Relaxed structures from a DFT study of the etch step (*N)2(*NH)SiF + HCl(g) → (*N)2SiClF···*NH2 (HCl adding across the Si-N back bond (to *NH)) on β-Si3N4(0001) with 6.0 NH2 and 6.0 NH per nm²

They can include metastable forms and reference structures, such as a clean host or a free molecule. Learned potentials proposed many of the starting structures, and made any amorphous part.

A slab (ClFH44N68Si45), relaxed in r2SCAN+rVV10 with the first 60 atoms held:
159
Lattice="13.1581 0 0 -6.5791 11.3953 0 0 0 25" pbc="T T F"
H 10.907 0.976 6
H 6.859 1.361 6
H 1.971 1.461 6
H 4.328 4.775 6
H 0.28 5.159 6
H 8.55 5.26 6
H -2.251 8.573 6
H 6.859 8.958 6
H 1.971 9.058 6
H 4.546 1.866 6.36
H -0.657 2.727 6.36
H 9.269 3.005 6.359
H -2.033 5.664 6.36
H 5.922 6.525 6.36
H 2.689 6.803 6.359
H 4.546 9.463 6.36
H -0.657 10.323 6.36
H -3.89 10.602 6.359
N 8.772 0 7.197
Si 10.487 0.212 7.197
Si 7.731 1.379 7.197
Si 1.52 2.207 7.197
N -0.203 2.392 7.197
N 4.609 2.426 7.197
N 8.752 2.779 7.197
N 2.193 3.798 7.197
Si 3.908 4.011 7.197
Si 1.152 5.177 7.197
Si 8.099 6.006 7.197
N -1.97 6.225 7.197
N 6.376 6.191 7.197
N 2.173 6.577 7.197
N -4.386 7.597 7.197
Si -2.672 7.809 7.197
Si 7.731 8.975 7.197
Si 1.52 9.804 7.197
N -0.203 9.989 7.197
N 4.609 10.023 7.197
N -4.406 10.375 7.197
N 4.386 0 8.649
N 10.985 1.02 8.649
N 1.97 1.372 8.649
N 6.783 1.406 8.649
Si 5.059 1.591 8.649
Si -1.152 2.42 8.649
Si 9.251 3.586 8.649
N -2.193 3.799 8.649
N 4.406 4.818 8.649
N 0.203 5.205 8.649
N 8.549 5.171 8.649
Si -1.52 5.389 8.649
Si 5.427 6.218 8.649
Si 2.672 7.384 8.649
N 4.386 7.597 8.649
N -2.173 8.617 8.649
N 1.97 8.969 8.649
N 6.782 9.003 8.649
Si 5.059 9.188 8.649
Si -1.152 10.017 8.649
Si -3.908 11.183 8.649
N 8.773 0.001 10.132
Si 10.494 0.199 10.103
Si 7.74 1.391 10.102
Si 1.508 2.216 10.085
N -0.218 2.391 10.098
N 4.616 2.414 10.096
N 8.761 2.793 10.096
N 2.192 3.804 10.126
Si 3.915 4.001 10.102
Si 1.158 5.194 10.103
Si 8.085 6.006 10.102
N -1.961 6.21 10.095
N 6.36 6.187 10.095
N 2.18 6.593 10.096
N -4.386 7.596 10.129
Si -2.665 7.797 10.103
Si 7.737 8.984 10.103
Si 1.506 9.805 10.103
N -0.22 9.99 10.096
N 4.618 10.01 10.095
N -4.4 10.388 10.095
N 1.97 1.386 11.533
N 10.99 1.001 11.559
N 6.795 1.418 11.556
Si 5.076 1.584 11.553
Si -1.165 2.403 11.56
Si 9.248 3.604 11.559
N 4.409 4.801 11.558
N 0.216 5.217 11.558
N 8.536 5.177 11.557
Si -1.504 5.389 11.561
Si 5.417 6.206 11.559
Si 2.668 7.403 11.559
N 4.386 7.596 11.648
N -2.174 8.604 11.555
N 1.952 8.975 11.557
N 6.794 9.009 11.554
Si 5.077 9.183 11.557
Si -1.165 10.003 11.557
Si -3.912 11.193 11.556
N 4.385 0 11.652
N -2.188 3.797 11.657
Si 1.537 2.244 12.945
N 4.558 2.456 12.932
N 8.752 2.727 12.939
N 6.422 6.215 12.94
N -2.018 6.26 12.937
N 2.171 6.529 12.941
N -0.158 10.013 12.937
N 4.563 10.05 12.936
N -4.439 10.347 12.935
Si 10.475 0.225 13.024
Si 7.724 1.364 13.019
N -0.149 2.401 12.95
Si 3.902 4.034 13.027
Si 1.139 5.173 13.026
Si 8.119 6.014 13.02
Si -2.685 7.835 13.025
Si 7.717 8.97 13.025
Si 1.536 9.804 13.023
N 8.769 0 13.183
N 2.192 3.803 13.168
N -4.389 7.606 13.179
H 9.507 2.683 13.623
H -0.474 3.097 13.623
H -2.427 5.629 13.625
H 2.921 6.491 13.631
H 6.084 6.896 13.621
H 4.167 9.416 13.629
H -0.518 10.658 13.637
H 4.338 1.832 13.698
H -3.781 10.426 13.705
F 2.013 1.418 14.266
N 10.91 1.129 14.43
N 6.729 1.314 14.438
N 4.326 4.919 14.438
N 0.145 5.071 14.428
N 8.686 5.185 14.426
N -2.239 8.722 14.437
N 6.717 8.884 14.431
N 2.095 8.978 14.432
H 11.889 1.316 14.588
H 6.168 2.13 14.636
H 8.377 4.233 14.563
H 5.297 5.15 14.585
H -0.53 5.803 14.588
H 1.781 8.03 14.583
H -1.256 8.885 14.597
H 6.084 9.656 14.585
H 10.453 0.83 15.279
H 7.228 1.022 15.268
H 3.866 4.627 15.29
H 0.622 4.799 15.278
H 8.63 5.719 15.281
H -2.703 8.42 15.282
H 7.227 8.667 15.277
H 2.063 9.52 15.284
H 2.14 2.407 15.77
Cl 2.213 3.119 16.853

A slab (ClFH44N68Si45), relaxed in r2SCAN+rVV10 with the first 60 atoms held:
159
Lattice="13.1581 0 0 -6.5791 11.3953 0 0 0 25" pbc="T T F"
H 10.907 0.976 6
H 6.859 1.361 6
H 1.971 1.461 6
H 4.328 4.775 6
H 0.28 5.159 6
H 8.55 5.26 6
H -2.251 8.573 6
H 6.859 8.958 6
H 1.971 9.058 6
H 4.546 1.866 6.36
H -0.657 2.727 6.36
H 9.269 3.005 6.359
H -2.033 5.664 6.36
H 5.922 6.525 6.36
H 2.689 6.803 6.359
H 4.546 9.463 6.36
H -0.657 10.323 6.36
H -3.89 10.602 6.359
N 8.772 0 7.197
Si 10.487 0.212 7.197
Si 7.731 1.379 7.197
Si 1.52 2.207 7.197
N -0.203 2.392 7.197
N 4.609 2.426 7.197
N 8.752 2.779 7.197
N 2.193 3.798 7.197
Si 3.908 4.011 7.197
Si 1.152 5.177 7.197
Si 8.099 6.006 7.197
N -1.97 6.225 7.197
N 6.376 6.191 7.197
N 2.173 6.577 7.197
N -4.386 7.597 7.197
Si -2.672 7.809 7.197
Si 7.731 8.975 7.197
Si 1.52 9.804 7.197
N -0.203 9.989 7.197
N 4.609 10.023 7.197
N -4.406 10.375 7.197
N 4.386 0 8.649
N 10.985 1.02 8.649
N 1.97 1.372 8.649
N 6.783 1.406 8.649
Si 5.059 1.591 8.649
Si -1.152 2.42 8.649
Si 9.251 3.586 8.649
N -2.193 3.799 8.649
N 4.406 4.818 8.649
N 0.203 5.205 8.649
N 8.549 5.171 8.649
Si -1.52 5.389 8.649
Si 5.427 6.218 8.649
Si 2.672 7.384 8.649
N 4.386 7.597 8.649
N -2.173 8.617 8.649
N 1.97 8.969 8.649
N 6.782 9.003 8.649
Si 5.059 9.188 8.649
Si -1.152 10.017 8.649
Si -3.908 11.183 8.649
N 8.777 0.002 10.12
Si 10.493 0.203 10.104
Si 7.743 1.391 10.101
Si 1.505 2.219 10.087
N -0.221 2.391 10.099
N 4.62 2.415 10.093
N 8.763 2.797 10.099
N 2.192 3.803 10.117
Si 3.915 4.002 10.109
Si 1.159 5.192 10.103
Si 8.082 6.001 10.107
N -1.96 6.205 10.099
N 6.358 6.19 10.102
N 2.177 6.594 10.099
N 8.772 7.594 10.134
Si -2.661 7.791 10.103
Si 7.743 8.982 10.084
Si 1.51 9.805 10.108
N -0.217 9.982 10.089
N 4.622 10.012 10.096
N -4.403 10.387 10.089
N 1.96 1.385 11.533
Si 5.087 1.58 11.544
N 6.797 9.013 11.546
Si 5.065 9.173 11.548
Si -1.169 10.001 11.542
Si -3.899 11.215 11.532
N 11 0.987 11.566
N 6.804 1.412 11.553
Si -1.159 2.397 11.569
Si 9.247 3.602 11.567
N 4.404 4.791 11.57
N 0.223 5.215 11.562
N 8.534 5.183 11.569
Si -1.496 5.379 11.563
Si 5.402 6.198 11.563
Si 2.658 7.411 11.56
N 4.38 7.596 11.629
N -2.174 8.593 11.558
N 1.953 8.986 11.568
N -2.189 11.394 11.616
N -2.187 3.791 11.663
N 4.563 2.429 12.918
N 8.748 2.721 12.945
N -2.014 6.247 12.943
N 6.418 6.259 12.936
N 2.178 6.531 12.942
Si 7.799 8.962 12.928
N -0.184 10.016 12.922
N -4.382 10.336 12.911
Si 10.473 0.21 13.028
Si 7.727 1.349 13.025
Si 1.549 2.234 12.971
N -0.145 2.397 12.958
Si 1.157 5.169 13.029
Si 8.1 6.004 13.038
Si -2.659 7.823 13.035
N 4.59 10.032 12.955
Si 3.912 3.998 13.058
Si 1.501 9.802 13.053
N 2.197 3.802 13.152
N -4.382 7.598 13.208
N 2.198 11.379 13.155
H 9.497 2.676 13.635
H -0.468 3.097 13.628
H -2.408 5.617 13.641
H -3.678 10.368 13.644
H -0.544 10.653 13.63
H 4.383 1.823 13.709
H 2.768 6.743 13.743
H 4.295 9.382 13.686
H 5.917 6.565 13.769
F 2.013 1.382 14.248
H 6.249 10.104 14.257
N 10.909 1.089 14.443
N 6.745 1.268 14.439
N 0.17 5.078 14.439
N 8.64 5.18 14.449
N -2.236 8.715 14.45
N 6.835 9.284 14.455
H 11.873 1.345 14.596
H 8.359 4.218 14.568
N 4.472 4.59 14.551
H 5.477 4.661 14.639
H -0.487 5.822 14.62
H 1.334 8.111 14.634
H -1.261 8.932 14.602
N 1.747 9.031 14.554
H 6.184 2.058 14.719
H 6.145 8.569 14.835
H 4.075 5.401 15.011
H 2.647 8.999 15.02
H 7.185 0.829 15.235
H 7.486 9.52 15.202
H 10.459 0.781 15.294
H 0.662 4.804 15.279
H 8.549 5.699 15.312
H -2.66 8.367 15.299
Cl 4.582 7.687 15.557

A slab (ClFH44N68Si45), relaxed in r2SCAN+rVV10 with the first 60 atoms held:
159
Lattice="13.1581 0 0 -6.5791 11.3953 0 0 0 25" pbc="T T F"
H 10.907 0.976 6
H 6.859 1.361 6
H 1.971 1.461 6
H 4.328 4.775 6
H 0.28 5.159 6
H 8.55 5.26 6
H -2.251 8.573 6
H 6.859 8.958 6
H 1.971 9.058 6
H 4.546 1.866 6.36
H -0.657 2.727 6.36
H 9.269 3.005 6.359
H -2.033 5.664 6.36
H 5.922 6.525 6.36
H 2.689 6.803 6.359
H 4.546 9.463 6.36
H -0.657 10.323 6.36
H -3.89 10.602 6.359
N 8.772 0 7.197
Si 10.487 0.212 7.197
Si 7.731 1.379 7.197
Si 1.52 2.207 7.197
N -0.203 2.392 7.197
N 4.609 2.426 7.197
N 8.752 2.779 7.197
N 2.193 3.798 7.197
Si 3.908 4.011 7.197
Si 1.152 5.177 7.197
Si 8.099 6.006 7.197
N -1.97 6.225 7.197
N 6.376 6.191 7.197
N 2.173 6.577 7.197
N -4.386 7.597 7.197
Si -2.672 7.809 7.197
Si 7.731 8.975 7.197
Si 1.52 9.804 7.197
N -0.203 9.989 7.197
N 4.609 10.023 7.197
N -4.406 10.375 7.197
N 4.386 0 8.649
N 10.985 1.02 8.649
N 1.97 1.372 8.649
N 6.783 1.406 8.649
Si 5.059 1.591 8.649
Si -1.152 2.42 8.649
Si 9.251 3.586 8.649
N -2.193 3.799 8.649
N 4.406 4.818 8.649
N 0.203 5.205 8.649
N 8.549 5.171 8.649
Si -1.52 5.389 8.649
Si 5.427 6.218 8.649
Si 2.672 7.384 8.649
N 4.386 7.597 8.649
N -2.173 8.617 8.649
N 1.97 8.969 8.649
N 6.782 9.003 8.649
Si 5.059 9.188 8.649
Si -1.152 10.017 8.649
Si -3.908 11.183 8.649
N 8.775 0 10.128
Si 10.494 0.201 10.103
Si 7.741 1.39 10.102
Si 1.508 2.216 10.088
N -0.218 2.387 10.097
N 4.62 2.415 10.097
N 8.764 2.791 10.094
N 2.193 3.802 10.12
Si 3.915 4.002 10.108
Si 1.157 5.19 10.101
Si 8.086 6.003 10.106
N -1.962 6.209 10.096
N 6.359 6.193 10.102
N 2.176 6.592 10.093
N -4.386 7.598 10.13
Si -2.662 7.795 10.105
Si 7.74 8.984 10.091
Si 1.506 9.805 10.102
N -0.218 9.987 10.095
N 4.616 10.008 10.095
N -4.4 10.388 10.093
N 1.968 1.383 11.533
Si 5.061 9.172 11.549
Si -3.898 11.207 11.542
N 4.395 0.002 11.641
N 11.005 0.984 11.565
N 6.802 1.414 11.557
Si 5.085 1.588 11.556
Si -1.157 2.398 11.565
Si 9.252 3.603 11.556
N 4.404 4.799 11.566
N 0.214 5.214 11.554
N 8.545 5.18 11.556
Si -1.505 5.382 11.561
Si 5.413 6.201 11.568
Si 2.657 7.396 11.556
N 4.376 7.591 11.642
N -2.167 8.596 11.559
N 1.951 8.974 11.557
N 6.789 9.021 11.552
Si -1.163 10.001 11.557
N -2.185 3.789 11.653
N 4.569 2.455 12.934
N 8.766 2.715 12.929
N -2.015 6.246 12.943
N 6.43 6.229 12.932
N 2.164 6.525 12.939
Si 7.787 8.957 12.948
N -0.164 10.01 12.943
N -4.394 10.337 12.921
Si 10.476 0.219 13.029
Si 7.731 1.361 13.022
Si 1.546 2.229 12.967
N -0.145 2.393 12.953
Si 3.904 4.026 13.045
Si 1.139 5.16 13.02
Si 8.118 5.991 13.038
Si -2.668 7.821 13.032
Si 1.526 9.798 13.024
N 4.557 10.016 12.964
N 2.192 3.796 13.152
N -4.383 7.595 13.17
N 2.194 11.384 13.177
H 9.508 2.692 13.627
H -0.468 3.096 13.621
H -2.437 5.625 13.636
H 2.922 6.476 13.62
H 4.008 9.391 13.565
H -0.518 10.665 13.638
H 4.361 1.838 13.71
H -3.69 10.364 13.655
H 6.003 6.53 13.807
H 5.908 9.678 14.15
F 2.018 1.389 14.251
N 10.923 1.109 14.431
N 6.743 1.309 14.439
N 0.145 5.055 14.422
N 8.686 5.177 14.44
N -2.258 8.715 14.447
N 2.116 8.973 14.416
N 6.788 9.208 14.449
H 8.385 4.215 14.516
N 4.269 4.884 14.472
H 11.893 1.344 14.575
H -0.53 5.783 14.599
H 1.835 8.018 14.577
H -1.28 8.897 14.622
H 6.197 2.131 14.655
H 5.17 5.171 14.832
H 6.566 8.338 15.045
H 7.291 9.85 15.058
H 3.629 4.747 15.24
H 10.471 0.836 15.292
H 7.239 1.002 15.266
H 0.613 4.764 15.269
H 8.376 5.679 15.271
H -2.72 8.381 15.284
H 2.144 9.505 15.274
Cl 6.313 6.842 16.192

A slab (FH43N68Si45), relaxed in r2SCAN+rVV10 with the first 60 atoms held:
157
Lattice="13.1581 0 0 -6.5791 11.3953 0 0 0 25" pbc="T T F"
H 10.907 0.976 6
H 6.859 1.361 6
H 1.971 1.461 6
H 4.328 4.775 6
H 0.28 5.159 6
H 8.55 5.26 6
H -2.251 8.573 6
H 6.859 8.958 6
H 1.971 9.058 6
H 4.546 1.866 6.36
H -0.657 2.727 6.36
H 9.269 3.005 6.359
H -2.033 5.664 6.36
H 5.922 6.525 6.36
H 2.689 6.803 6.359
H 4.546 9.463 6.36
H -0.657 10.323 6.36
H -3.89 10.602 6.359
N 8.772 0 7.197
Si 10.487 0.212 7.197
Si 7.731 1.379 7.197
Si 1.52 2.207 7.197
N -0.203 2.392 7.197
N 4.609 2.426 7.197
N 8.752 2.779 7.197
N 2.193 3.798 7.197
Si 3.908 4.011 7.197
Si 1.152 5.177 7.197
Si 8.099 6.006 7.197
N -1.97 6.225 7.197
N 6.376 6.191 7.197
N 2.173 6.577 7.197
N -4.386 7.597 7.197
Si -2.672 7.809 7.197
Si 7.731 8.975 7.197
Si 1.52 9.804 7.197
N -0.203 9.989 7.197
N 4.609 10.023 7.197
N -4.406 10.375 7.197
N 4.386 0 8.649
N 10.985 1.02 8.649
N 1.97 1.372 8.649
N 6.783 1.406 8.649
Si 5.059 1.591 8.649
Si -1.152 2.42 8.649
Si 9.251 3.586 8.649
N -2.193 3.799 8.649
N 4.406 4.818 8.649
N 0.203 5.205 8.649
N 8.549 5.171 8.649
Si -1.52 5.389 8.649
Si 5.427 6.218 8.649
Si 2.672 7.384 8.649
N 4.386 7.597 8.649
N -2.173 8.617 8.649
N 1.97 8.969 8.649
N 6.782 9.003 8.649
Si 5.059 9.188 8.649
Si -1.152 10.017 8.649
Si -3.908 11.183 8.649
N 8.773 0.001 10.131
Si 10.494 0.199 10.103
Si 7.739 1.391 10.102
Si 1.508 2.215 10.089
N -0.218 2.391 10.098
N 4.617 2.414 10.096
N 8.762 2.793 10.096
N 2.193 3.804 10.124
Si 3.915 4.001 10.102
Si 1.158 5.193 10.101
Si 8.085 6.005 10.102
N -1.961 6.211 10.095
N 6.36 6.186 10.095
N 2.18 6.593 10.096
N -4.386 7.595 10.127
Si -2.666 7.797 10.103
Si 7.737 8.983 10.102
Si 1.505 9.805 10.102
N -0.22 9.99 10.096
N 4.617 10.009 10.095
N -4.401 10.388 10.095
N 1.972 1.389 11.536
N 10.991 1.001 11.559
N 6.794 1.418 11.557
Si 5.075 1.584 11.554
Si -1.161 2.403 11.563
Si 9.25 3.602 11.559
N 4.409 4.8 11.558
N 0.215 5.217 11.555
N 8.535 5.175 11.556
Si -1.505 5.388 11.559
Si 5.417 6.206 11.559
Si 2.667 7.403 11.557
N 4.385 7.595 11.649
N -2.173 8.603 11.555
N 1.952 8.975 11.556
N 6.793 9.003 11.552
Si 5.076 9.182 11.556
Si -1.167 10.004 11.558
Si -3.916 11.196 11.556
N 4.383 0 11.652
N -2.187 3.796 11.658
N 4.558 2.455 12.936
N 8.752 2.726 12.939
N 6.421 6.212 12.942
N -2.016 6.261 12.935
N 2.169 6.529 12.94
N -0.158 10.011 12.937
N 4.564 10.048 12.936
N -4.446 10.345 12.93
Si 10.477 0.223 13.022
Si 7.725 1.363 13.018
Si 1.541 2.231 12.967
N -0.148 2.398 12.953
Si 3.897 4.029 13.023
Si 1.14 5.169 13.019
Si 8.119 6.012 13.019
Si -2.686 7.836 13.025
Si 7.716 8.968 13.022
Si 1.536 9.805 13.021
N 8.77 -0.001 13.184
N 2.191 3.803 13.168
N -4.39 7.604 13.179
H 9.506 2.684 13.624
H -0.479 3.089 13.627
H -2.424 5.63 13.624
H 2.92 6.491 13.628
H 6.086 6.897 13.62
H 4.169 9.414 13.629
H -0.518 10.657 13.637
H 4.291 1.826 13.684
H -3.824 10.468 13.721
F 2.028 1.407 14.258
N 10.913 1.124 14.431
N 6.73 1.309 14.436
N 4.327 4.918 14.436
N 0.142 5.077 14.424
N 8.685 5.183 14.427
N -2.238 8.717 14.439
N 6.719 8.881 14.432
N 2.095 8.978 14.432
H 11.895 1.304 14.586
H 6.145 2.112 14.617
H 8.371 4.234 14.571
H 5.301 5.143 14.578
H -0.523 5.818 14.586
H 1.775 8.032 14.584
H -1.255 8.88 14.602
H 6.094 9.659 14.593
H 10.459 0.816 15.279
H 7.232 1.04 15.271
H 3.882 4.606 15.287
H 0.621 4.807 15.272
H 8.636 5.723 15.279
H -2.71 8.427 15.283
H 7.235 8.658 15.272
H 2.063 9.523 15.282

A slab (ClFH44N68Si45), relaxed in r2SCAN+rVV10 with the first 60 atoms held:
159
Lattice="13.1581 0 0 -6.5791 11.3953 0 0 0 25" pbc="T T F"
H 10.907 0.976 6
H 6.859 1.361 6
H 1.971 1.461 6
H 4.328 4.775 6
H 0.28 5.159 6
H 8.55 5.26 6
H -2.251 8.573 6
H 6.859 8.958 6
H 1.971 9.058 6
H 4.546 1.866 6.36
H -0.657 2.727 6.36
H 9.269 3.005 6.359
H -2.033 5.664 6.36
H 5.922 6.525 6.36
H 2.689 6.803 6.359
H 4.546 9.463 6.36
H -0.657 10.323 6.36
H -3.89 10.602 6.359
N 8.772 0 7.197
Si 10.487 0.212 7.197
Si 7.731 1.379 7.197
Si 1.52 2.207 7.197
N -0.203 2.392 7.197
N 4.609 2.426 7.197
N 8.752 2.779 7.197
N 2.193 3.798 7.197
Si 3.908 4.011 7.197
Si 1.152 5.177 7.197
Si 8.099 6.006 7.197
N -1.97 6.225 7.197
N 6.376 6.191 7.197
N 2.173 6.577 7.197
N -4.386 7.597 7.197
Si -2.672 7.809 7.197
Si 7.731 8.975 7.197
Si 1.52 9.804 7.197
N -0.203 9.989 7.197
N 4.609 10.023 7.197
N -4.406 10.375 7.197
N 4.386 0 8.649
N 10.985 1.02 8.649
N 1.97 1.372 8.649
N 6.783 1.406 8.649
Si 5.059 1.591 8.649
Si -1.152 2.42 8.649
Si 9.251 3.586 8.649
N -2.193 3.799 8.649
N 4.406 4.818 8.649
N 0.203 5.205 8.649
N 8.549 5.171 8.649
Si -1.52 5.389 8.649
Si 5.427 6.218 8.649
Si 2.672 7.384 8.649
N 4.386 7.597 8.649
N -2.173 8.617 8.649
N 1.97 8.969 8.649
N 6.782 9.003 8.649
Si 5.059 9.188 8.649
Si -1.152 10.017 8.649
Si -3.908 11.183 8.649
N 8.773 0.001 10.137
Si 10.497 0.196 10.104
Si 7.742 1.39 10.086
Si 1.51 2.215 10.09
N -0.217 2.386 10.094
N 4.621 2.417 10.096
N 8.761 2.791 10.094
N 2.196 3.804 10.12
Si 3.916 4.003 10.104
Si 1.162 5.193 10.1
Si 8.083 6.009 10.1
N -1.96 6.212 10.09
N 6.357 6.186 10.096
N 2.181 6.597 10.098
N 8.772 7.594 10.117
Si -2.666 7.8 10.109
Si 7.738 8.982 10.103
Si 1.504 9.802 10.106
N -0.219 9.994 10.101
N 4.617 10.006 10.098
N -4.402 10.388 10.099
N 1.97 1.392 11.54
N 6.792 1.426 11.548
Si 9.258 3.618 11.545
Si -1.496 5.385 11.547
N 4.38 0.002 11.622
N 10.99 0.995 11.564
Si 5.059 1.579 11.552
Si -1.163 2.402 11.554
N -2.185 3.794 11.635
N 4.417 4.789 11.567
N 0.223 5.212 11.552
N 8.528 5.174 11.553
Si 5.421 6.201 11.565
Si 2.668 7.405 11.563
N -2.176 8.598 11.564
N 1.953 8.983 11.567
N 6.799 9.006 11.556
Si 5.085 9.176 11.559
Si -1.177 10.001 11.561
Si -3.916 11.198 11.56
N 4.388 7.591 11.652
Si 7.788 1.352 12.931
N -0.164 2.415 12.944
N 8.781 2.726 12.931
N -2.005 6.239 12.919
N 6.427 6.207 12.948
N 2.172 6.527 12.943
N 4.565 10.037 12.942
N -0.163 10.059 12.933
N -4.427 10.353 12.944
Si 10.497 0.213 13.032
Si 1.523 2.233 12.969
N 4.568 2.432 12.959
Si 3.898 4.014 13.031
Si 1.142 5.166 13.021
Si 8.13 6.024 13.018
Si 7.733 8.976 13.028
Si 1.516 9.797 13.038
N -4.385 7.612 13.136
Si -2.671 7.806 13.051
N 2.193 3.796 13.161
N 2.196 11.391 13.205
H 9.558 2.655 13.59
H -0.486 3.117 13.612
H -2.388 5.612 13.624
H 2.923 6.481 13.631
H 6.102 6.902 13.622
H 4.186 9.405 13.645
H 4.259 1.794 13.697
H -0.672 10.332 13.775
H -3.989 10.686 13.8
F 1.953 1.405 14.262
H 6.249 2.48 14.302
N 10.917 1.122 14.439
N 4.335 4.901 14.44
N 0.148 5.065 14.425
N 8.719 5.217 14.42
N 6.746 8.883 14.441
N 6.808 1.632 14.452
N 2.053 8.975 14.45
H 11.897 1.338 14.566
H 8.454 4.269 14.624
H 5.297 5.184 14.556
H -0.526 5.794 14.608
H 1.769 8.012 14.564
N -2.126 8.389 14.555
H 6.129 9.662 14.619
H -1.122 8.375 14.678
H 6.072 0.916 14.794
H -2.46 9.261 14.952
H 7.445 1.784 15.23
H 8.842 5.781 15.247
H 10.52 0.758 15.294
H 3.928 4.569 15.304
H 0.623 4.774 15.269
H 7.272 8.653 15.274
H 1.948 9.492 15.313
Cl 4.581 0.063 15.525

A slab (FH43N68Si45), relaxed in r2SCAN+rVV10 with the first 60 atoms held:
157
Lattice="13.1581 0 0 -6.5791 11.3953 0 0 0 25" pbc="T T F"
H 10.907 0.976 6
H 6.859 1.361 6
H 1.971 1.461 6
H 4.328 4.775 6
H 0.28 5.159 6
H 8.55 5.26 6
H -2.251 8.573 6
H 6.859 8.958 6
H 1.971 9.058 6
H 4.546 1.866 6.36
H -0.657 2.727 6.36
H 9.269 3.005 6.359
H -2.033 5.664 6.36
H 5.922 6.525 6.36
H 2.689 6.803 6.359
H 4.546 9.463 6.36
H -0.657 10.323 6.36
H -3.89 10.602 6.359
N 8.772 0 7.197
Si 10.487 0.212 7.197
Si 7.731 1.379 7.197
Si 1.52 2.207 7.197
N -0.203 2.392 7.197
N 4.609 2.426 7.197
N 8.752 2.779 7.197
N 2.193 3.798 7.197
Si 3.908 4.011 7.197
Si 1.152 5.177 7.197
Si 8.099 6.006 7.197
N -1.97 6.225 7.197
N 6.376 6.191 7.197
N 2.173 6.577 7.197
N -4.386 7.597 7.197
Si -2.672 7.809 7.197
Si 7.731 8.975 7.197
Si 1.52 9.804 7.197
N -0.203 9.989 7.197
N 4.609 10.023 7.197
N -4.406 10.375 7.197
N 4.386 0 8.649
N 10.985 1.02 8.649
N 1.97 1.372 8.649
N 6.783 1.406 8.649
Si 5.059 1.591 8.649
Si -1.152 2.42 8.649
Si 9.251 3.586 8.649
N -2.193 3.799 8.649
N 4.406 4.818 8.649
N 0.203 5.205 8.649
N 8.549 5.171 8.649
Si -1.52 5.389 8.649
Si 5.427 6.218 8.649
Si 2.672 7.384 8.649
N 4.386 7.597 8.649
N -2.173 8.617 8.649
N 1.97 8.969 8.649
N 6.782 9.003 8.649
Si 5.059 9.188 8.649
Si -1.152 10.017 8.649
Si -3.908 11.183 8.649
N 8.772 0.001 10.131
Si 10.493 0.2 10.103
Si 7.74 1.393 10.102
Si 1.509 2.217 10.088
N -0.217 2.39 10.098
N 4.618 2.416 10.096
N 8.763 2.793 10.097
N 2.194 3.805 10.123
Si 3.915 4.002 10.101
Si 1.159 5.194 10.101
Si 8.086 6.006 10.101
N -1.959 6.213 10.094
N 6.359 6.186 10.095
N 2.179 6.594 10.096
N -4.385 7.594 10.119
Si -2.666 7.799 10.105
Si 7.736 8.979 10.1
Si 1.503 9.806 10.102
N -0.222 9.989 10.097
N 4.616 10.01 10.094
N -4.4 10.387 10.101
N 1.978 1.397 11.537
N 6.789 8.988 11.546
N 10.992 1.002 11.559
N 6.797 1.421 11.556
Si 5.077 1.588 11.553
Si -1.162 2.405 11.561
Si 9.249 3.607 11.559
N 4.406 4.803 11.557
N 0.217 5.214 11.555
N 8.536 5.178 11.554
Si -1.503 5.39 11.556
Si 5.419 6.207 11.558
Si 2.666 7.404 11.557
N -2.183 8.607 11.559
N 1.952 8.977 11.557
Si 5.076 9.181 11.554
Si -1.17 10.002 11.56
Si -3.912 11.201 11.555
N 4.386 0.005 11.651
N -2.186 3.797 11.657
N 4.384 7.595 11.651
N 4.56 2.462 12.933
N 8.749 2.733 12.94
N 6.423 6.204 12.941
N -2.002 6.267 12.928
N 2.166 6.534 12.941
N -0.157 10.023 12.937
N 4.569 10.05 12.936
N -4.468 10.358 12.93
Si 10.479 0.225 13.023
Si 7.728 1.367 13.017
Si 1.542 2.246 12.959
N -0.147 2.402 12.952
Si 3.898 4.036 13.024
Si 1.136 5.176 13.023
Si 8.124 6.015 13.019
Si -2.687 7.828 13.039
Si 7.71 8.965 13.018
Si 1.538 9.808 13.021
N 8.773 0.002 13.184
N 2.191 3.811 13.174
N -4.394 7.611 13.154
H 9.497 2.702 13.631
H -0.48 3.093 13.626
H -2.374 5.641 13.64
H 2.913 6.503 13.633
H 6.08 6.875 13.628
H 4.176 9.417 13.63
H -0.502 10.689 13.626
H 4.32 1.838 13.693
H -4.196 10.788 13.801
F 2.026 1.408 14.253
N 10.916 1.125 14.432
N 6.73 1.312 14.435
N 4.33 4.92 14.439
N 0.143 5.085 14.431
N 8.699 5.207 14.427
N 6.734 8.896 14.438
N 2.096 8.98 14.432
N -2.179 8.51 14.531
H 11.896 1.309 14.587
H 6.165 2.128 14.623
H 8.385 4.271 14.629
H 5.305 5.133 14.588
H -0.508 5.835 14.614
H 1.764 8.038 14.582
H -1.224 8.841 14.561
H 6.092 9.655 14.614
H -2.788 9.183 14.972
H 10.462 0.817 15.281
H 7.234 1.034 15.266
H 3.875 4.616 15.288
H 0.625 4.796 15.27
H 8.791 5.775 15.256
H 7.223 8.615 15.276
H 2.045 9.525 15.281
